## orthorhombic In6 Nb3 Rh4 Sc3 (Amm2, orthorhombic)
GAM results
theoretical E_gap: 0.00 eV